{"compound": "Ba1 Ga1 Pd1", "system": "(110)-oriented slab, thickness ≈ 10 Å, indices referred to the ordered cell, La substituted for the outermost Ba", "method": "WC", "work function Φ [eV]": 2.13}
{"compound": "Ca3 Cu4 Si2", "space_group": "C2/m", "system": "(010) face, 4.0 Å thick film", "method": "SG4", "work function Φ [eV]": 2.96}
{"compound": "Cr1 W3", "space_group": "Fm-3m", "system": "(110) face, 6.5 Å thick film", "method": "DFT (PBEsol)", "work function Φ [eV]": 4.94}
{"compound": "C1 Hf2 Ru6", "space_group": "Fm-3m", "system": "(111) face, 9.1 Å thick film", "method": "r2SCAN meta-GGA", "work function Φ [eV]": 4.73}
{"compound": "As1 S1 Zr1", "space_group": "Immm", "system": "(100) face, 7.2 Å thick film", "method": "DFT-LDA", "work function Φ [eV]": 4.49}
{"compound": "Ga5 Ir6 Ni1", "space_group": "Immm", "system": "(001) face, 12.7 Å thick film", "method": "r2SCAN meta-GGA", "remark": "doubtful", "work function Φ [eV]": 5.12}
{"compound": "Au5 Sn4", "space_group": "I4/m", "system": "(001) face, 4.1 Å thick film", "method": "r2SCAN meta-GGA", "work function Φ [eV]": 4.32}
{"compound": "Al1 Au5", "system": "(10-10)-oriented slab, thickness ≈ 13 Å, indexed as {11-20} in the underlying hexagonal cell, Hg substituted for the outermost Au", "method": "r2SCAN meta-GGA", "work function Φ [eV]": 4.45}
{"compound": "Au6 Cu5 In1", "space_group": "P2/m", "system": "(001) face, 13.3 Å thick film", "method": "r2SCAN meta-GGA", "work function Φ [eV]": 4.95}
{"compound": "Ge3 Pd2 Sc2", "space_group": "Cmcm", "system": "(010) face, 8.8 Å thick film", "method": "r2SCAN meta-GGA", "work function Φ [eV]": 4.53}
{"compound": "Fe8 Ir1", "space_group": "I4/mmm", "system": "(110) face, 12.1 Å thick film", "method": "vdW-DF-C09", "work function Φ [eV]": 4.57}
{"compound": "Mg1 Sc4 Y1", "space_group": "P4/mmm", "system": "(110) face, 9.4 Å thick film", "method": "HSE03", "work function Φ [eV]": 2.91}
{"compound": "Cu1 Nb1 Te2", "space_group": "P21/m", "system": "(010) face, 3.8 Å thick film", "method": "DFT (PBEsol)", "work function Φ [eV]": 4.43}
{"compound": "C5 Hf1 Zr4", "space_group": "I4/mmm", "system": "(110) face, 7.0 Å thick film", "method": "r2SCAN meta-GGA", "work function Φ [eV]": 3.74}
{"compound": "Co1 Ni3 Pt3", "system": "(010)-oriented slab, thickness ≈ 7 Å, indices referred to the ordered cell, Ru substituted for the outermost Pt", "method": "r2SCAN meta-GGA", "work function Φ [eV]": 4.89}
{"compound": "lead dioxide", "space_group": "Pnma", "system": "(100) face, 8.1 Å thick film", "method": "WC", "remark": "doubtful", "work function Φ [eV]": 7.03}